First-principles data

alpha-quartz GeO2 (P3121), vacancy of O next to a vacancy of O, charge 0
functional: r2SCAN meta-GGA
remark: such values missed their lab check
Ge 2p binding energy shift relative to defect-free bulk in the initial-state approximation (single atom 3.0 Å from the defect centre): 0.15 eV
O 1s binding energy shift relative to defect-free bulk in the initial-state approximation (single atom 3.0 Å from the defect centre): -0.21 eV
O 1s binding energy shift relative to defect-free bulk in the initial-state approximation (single atom 3.1 Å from the defect centre): 0.10 eV
O 1s binding energy shift relative to defect-free bulk in the initial-state approximation (single atom 3.2 Å from the defect centre): -0.03 eV
O 1s binding energy shift relative to defect-free bulk in the initial-state approximation (single atom 3.5 Å from the defect centre): 0.07 eV
O 1s binding energy shift relative to defect-free bulk in the initial-state approximation (single atom 3.6 Å from the defect centre): 0.03 eV

zinc-blende SiGe (F-43m), Pd_{Si} center, chemically ordered alloy, defect charge +2
functional: r2SCAN meta-GGA
remark: such values missed their lab check; one k-point can split like atoms by about 0.3 eV
Ge 2p BE(defective) − BE(pristine), initial state only, 3-atom mean for the lower-valued of 2 kinds of site at 2.4 Å from the defect centre: 0.67 eV
initial-state Ge 2p core-level shift (CLS, binding-energy scale) from pristine bulk for one atom in the shell 2.4 Å from the defect center, higher in value of the shell's 2 site classes: 0.87 eV

diamond-cubic Ge (Fd-3m), As on Ge's site next to a vacancy of Ge, at the measured lattice, charge -1
functional: r2SCAN meta-GGA
remark: such values missed their lab check; the ground state's spin is unsure; one k-point can split like atoms by about 0.3 eV
Ge 2p binding energy shift relative to defect-free bulk in the initial-state approximation (single atom 2.6 Å from the defect centre): -0.79 eV
initial-state Ge 2p BE shift vs. the perfect crystal (avg. of 2 atoms, 2.7 Å from defect center): -0.01 eV
initial-state Ge 2p BE shift vs. the perfect crystal (avg. of 3 atoms, 3.1 Å from defect center): -0.04 eV
initial-state Ge 2p BE shift vs. the perfect crystal (avg. of 2 atoms, 3.9 Å from defect center): -0.02 eV
Ge 2p binding-energy shift from the defect-free crystal in the initial-state approximation (average of 2 atoms 4.1 Å from the defect center, 3rd highest shift of 3 distinct groups at that distance): -0.40 eV
initial-state Ge 2p core-level binding-energy shift relative to the perfect crystal, averaged over 2 atoms 4.1 Å from the defect center (2nd highest value among 3 site types at that distance): -0.30 eV